DFT results

RS-DDH run on 2H-ScCuO2, point defect Hg_Cu, on 1 of 8 sublattice sites finished: calculated gap between the highest occupied and lowest unoccupied levels = 1.162 eV, net spin magnetization integrated over the cell = 1 Bohr magnetons, max. atomic spin moment m_s = 0.145 Bohr magnetons
optB86b-vdW run on In5Ga2P2As5 [Cm, monoclinic] finished: calculated gap between the highest occupied and lowest unoccupied levels = 0.000 eV
rSCAN run on PdSe2 [Pa-3, cubic] finished: calculated gap between the highest occupied and lowest unoccupied levels = 0.000 eV
CAM-B3LYP run on CsFeGaF6 [P312, trigonal] finished: calculated gap between the highest occupied and lowest unoccupied levels = 6.830 eV, max. atomic spin moment m_s = 3.628 Bohr magnetons
AM05 run on chalcopyrite CuGaSe2 finished: calculated gap between the highest occupied and lowest unoccupied levels = 0.188 eV
rSCAN run on Pb4AsSbBr2 [P2/m, monoclinic] finished: calculated gap between the highest occupied and lowest unoccupied levels = 0.016 eV
DFT-HSE06 run on Si11C [Pmm2] finished: calculated gap between the highest occupied and lowest unoccupied levels = 0.128 eV
DSH run on In2Ge2O7 [I41/amd, tetragonal], point defect Mo_In, on 1 of 8 sublattice sites finished: calculated gap between the highest occupied and lowest unoccupied levels = 2.411 eV, net spin magnetization integrated over the cell = 3 Bohr magnetons, max. atomic spin moment m_s = 2.643 Bohr magnetons
BLYP run on Sr2LuBiO6 [C2/m, monoclinic] finished: calculated gap between the highest occupied and lowest unoccupied levels = 1.837 eV
GAM run on Sr2RuFeO6 [C2/m, monoclinic], neutral point defect V_Fe, 40 atoms per supercell finished: calculated gap between the highest occupied and lowest unoccupied levels = 0.000 eV
LC-ωPBE run on beta-FeSO4, neutral point defect Li_i, 48 atoms per supercell finished: calculated gap between the highest occupied and lowest unoccupied levels = 4.444 eV, net spin magnetization integrated over the cell = 31 Bohr magnetons, max. atomic spin moment m_s = 3.562 Bohr magnetons
DFT (LDA) run on ordered In0.375Ga0.625As [Fmm2, orthorhombic] finished: calculated gap between the highest occupied and lowest unoccupied levels = 0.000 eV